First-principles data

Crystal; Space group; System; Functional; Remark; Result
scheelite-type BaMoO4; I41/a; Ba migration by the vacancy mechanism, charge: 2, path: the easiest; HSE06 on a learned potential's paths; -; activation energy for migration 1.55 eV
Y2O3; -; N migration by the vacancy mechanism, bixbyite, on O's site, paired with a vacancy of O, charge +1; hybrid DFT (HSE06); this method missed its lab check; barrier to long-range migration in 3D 1.39 eV
MoS2; P63/mmc; Zr migration by the interstitial mechanism, bulk 2H, charge +2, unpaired electrons: 2; hybrid DFT (HSE06); "r2SCAN's barrier changed by -0.22 eV from the smaller supercell to the larger, so it may not be converged in the cell's size; The lowest form's or the saddle's largest moves, in the smaller cell and then in HSE06, add up to over 0.8 Å, so HSE06's value is less sure"; energy barrier for migration within the (0 0 1) plane 1.11 eV
α-quartz GeO2; -; diffusion of the S_O-V_O complex, +2 charge state; RPA+ on r²SCAN's orbitals; this method missed its lab check; migration barrier along [0 0 1] 2.93 eV
monoclinic HfO2; -; Fe_i diffusion, neutral, unpaired electrons: 2; DFT (r2SCAN); -; "energy barrier for migration within the (1 0 0) plane 2.36 eV; three-dimensional diffusion barrier (upper limit) 2.82 eV"
Nb4O15Sr5; P-3c1, no. 165; strontium vacancy (V_Sr) diffusion, ion charge: 2, path: the easiest; r²SCAN on a learned potential's paths; -; activation energy for migration 0.64 eV
ordered Cd0.2Zn0.8Se; R3m, no. 160; Zn_i diffusion, ion charge: 2, path: the easiest; HSE06 on a learned potential's paths; -; activation energy for migration 0.76 eV
zinc-blende BN; -; Sb_i diffusion, +3 charge state; CCSD(T) embedded in RPA+; "r2SCAN's barrier changed by -0.38 eV from the smaller supercell to the larger, so it may not be converged in the cell's size; r2SCAN's value in the smaller cell, where this and the later corrections are taken, differs from the larger cell's by 0.35 eV; this method missed its lab check"; barrier to long-range migration in 3D 6.40 eV
zinc-blende TeZn; -; Ge_i diffusion, +2 charge state; RPA+ on r²SCAN's orbitals; this method missed its lab check; barrier to long-range migration in 3D 1.32 eV
diamond-cubic Si; -; diffusion of the Al_Si-V_Si complex, -1 charge state; CCSD(T) embedded in RPA+; "In r2SCAN, at the lowest form, the triplet lies only +0.06 eV from the closed shell before it relaxes, and it has a path only in the smaller cell; HSE06's own value at that k-point differs by 0.32 eV from that with the cell's usual sampling, so the defect's levels disperse or its state differs; The program warned of gap_may_close; The program warned of embedding_orbital_count_uncertain and gap_may_close; this method missed its lab check"; barrier to long-range migration in 3D 1.63 eV
SiC; -; Mg migration by the interstitial mechanism, 4H, charge +2; RPA+ on r²SCAN's orbitals; this method missed its lab check; (0 0 1) in-plane migration barrier 2.72 eV
wurtzite GaN; -; Sb_i diffusion, +3 charge state; DFT (r2SCAN); In r2SCAN another form that isn't compact lies up to 0.1 eV below the one that the barrier counts from; "energy barrier for migration within the (0 0 1) plane 1.59 eV; three-dimensional diffusion barrier (upper limit) 2.58 eV"
ordered zinc-blende In0.5Ga0.5As; -; Be_i diffusion, +2 charge state; DFT (r2SCAN); -; (0 0 1) in-plane migration barrier 0.95 eV
bixbyite In2O3; -; C_i diffusion, +4 charge state; CCSD(T) embedded in RPA+; this method missed its lab check; barrier to long-range migration in 3D 1.81 eV
zinc-blende SeZn; -; Mn_i diffusion, +2 charge state, unpaired electrons: 5; DFT (r2SCAN); this method missed its lab check; barrier to long-range migration in 3D 0.69 eV
Zn4InGaO7; P63/mmc; Zn migration by the vacancy mechanism, charge: 2, path: the easiest; HSE06 on a learned potential's paths; -; activation energy for migration 1.24 eV